DFT results

compound	space group	system	theory	spread of the onset of absorption between polarisations [eV]	absorption coefficient at 589 nm [per μm]	limiting solar efficiency of a film 500 nm thick [%]	electronic permittivity by independent particles	Abbe number
post-titanite CaGe2O5	-	gap: HSE06, wavelength: 589, thickness: 500	r2SCAN with independent particles and HSE06's gap	0.12	0.00	0.0	3.44	50.6
Ba4Sr4Y4Al3SiO17N2F	Cm	gap: HSE06, wavelength: 589, thickness: 500	r2SCAN with independent particles and HSE06's gap	0.48	0.00	0.0	3.76	37.9